Simulation summary

We ran r2SCAN with spin–orbit coupling on C28H18N4O2 [P-1] and found that its r2SCAN gap with the coupling is 1.38 eV.